{"formula": "Mo2Ir5Pt", "sg": "Amm2", "case": "neutral Ir vacancy (site 2 of 3), 32-atom cell", "xc": "SCAN+rVV10", "density of states within about 0.4 eV of the Fermi level [states/eV per atom]": 0.665}
{"formula": "Cr3Ge", "sg": "Pm-3n", "case": "Fe substituting for Ge, 1 in 8", "xc": "DFT-r2SCAN", "density of states within about 0.4 eV of the Fermi level [states/eV per atom]": 0.728, "spin polarisation near the Fermi level [%]": -1.45, "net spin moment of the cell [μB]": 3.323, "largest spin moment on one atom [μB]": 2.580}